Computed values

clean Cu(100), surface Cu atom (bonded to 8 Cu, and to Si of the adsorbate; level with the adsorbate-free surface's top heavy atom) beside reacted SiH3(NiPr2) (split into C6H16NSi (on Cu) and H (on Cu)), coverage 0.99 per nm² / r2SCAN ΔSCF on r2SCAN+rVV10 geometries (remark: its lab check passed, but had no case like this; other products may be lower) / BE(Cu 2p3/2) relative to the Fermi edge with single-line experimental calibration: 932.82 eV / Cu 2p3/2 binding energy shift relative to the substrate peak: 0.02 eV / initial-state contribution to the substrate-referenced copper 2p3/2 binding-energy shift: -0.09 eV / final-state (screening) contribution to the Cu 2p3/2 binding energy shift from the substrate line: 0.11 eV
bare Ir(111), Cu atom (in C5H7CuO2; bonded to 2 O, and to 3 Ir of the surface) of the adsorbed product of the step Cu(acac)2 → Cu(acac)* + acac*, coverage 0.98 per nm² / r2SCAN ΔSCF on r2SCAN+rVV10 geometries (remark: its lab check passed, but had no case like this; its calibration, in a metal, may not carry over; the product may have lower forms; less sure for a transition metal in a compound) / BE(Cu 2p3/2) relative to the Fermi edge with single-line experimental calibration: 931.64 eV
clean (111)-oriented Cu2O surface, surface Cu atom (bonded to O, and to Cl of the adsorbate; 0.6 Å below the adsorbate-free surface's top heavy atom) beside reacted Si2Cl6 (split into Cl4Si2 (on Cu and O) and 2 × Cl (on Cu)), coverage 0.81 per nm² / r2SCAN ΔSCF on r2SCAN+rVV10 geometries (remark: its lab check passed, but had no case like this; another termination may be more stable; the surface is metastable, as it has a lower form; its calibration, in a metal, may not carry over; other products may be lower; less sure for a transition metal in a compound) / BE(Cu 2p3/2) relative to E_vac of the surface prior to adsorption (single-line experimental calibration): 937.40 eV